Simulation summary

PBE+D3(BJ) gives a 2D form of ordered InSe₀.₇₅S₀.₂₅ [C2/m, #12] (2L) an ionization energy of 5.73 eV.
LDA predicts that a 2D form of boron nitride [Fmm2, #42] (3L) has an ionization energy of 6.00 eV.
PBEsol predicts that a (11-20)-oriented surface of ordered Ba₀.₅Ca₀.₅F₂ [R-3m, #166] (8.3 Å slab) has an ionization energy of 6.47 eV.
HSE06@PBE gives a sheet of Sb2SeTe2 [R3m] (2 layers) (remark: doubtful) an ionization energy of 5.33 eV.